Calculated properties

crystal; symmetry; functional; electronic density of states near the Fermi level (within about 0.2 eV) [states/eV per atom]
hexagonal NaCuAs; P6_3/mmc; DFT-PBE; 0.676